{"formula": "GeSi2O6", "sg": "C2", "case": "+1% equibiaxial strain in (001)", "xc": "GGA-PBE", "unit-cell edge length a [Å]": 8.895, "length of lattice vector b [Å]": 5.055, "lattice parameter c [Å]": 5.554, "density ρ [g/cm^3]": 2.990, "mean nearest-neighbor separation [Å]": 1.645, "smallest first-neighbour distance of germanium [Å]": 1.753}